Calculated properties

wurtz-stannite GaCd<sub>2</sub>AgSe<sub>4</sub>(100) slab in Pmn2<sub>1</sub>, terminated by Se over 2 Cd, from the bulk band edges by r2SCAN+rVV10 => valence band maximum below the vacuum level 5.82 eV